Formula & Symmetry & Case & Theory & Remark & ¹¹⁹Sn isotropic hyperfine parameter [MHz] & ¹¹⁹Sn dipolar hyperfine coupling T (A∥ = a_iso + 2T) [MHz] \\
\hline
rutile SnO2 & No. 136 & Al_{Sn}–F_{O} complex, charge +1, spin 1/2, about Cs symmetry, nucleus: Sn with 6 O at 2.02 to 2.24 Å, 2.24 Å from the atom with the most spin & DD-PBE0 on HSE06 geometries & the isotropic part lacks core polarization & 84.7 & 4.55 \\